orthorhombic indium orthovanadate was studied in fully quasi-harmonic phonons in HSE06 (with r2SCAN's k-mesh correction), where its mean linear thermal expansion at 300 K in the full quasi-harmonic approximation by HSE06 equals 5.1 10⁻⁶/K.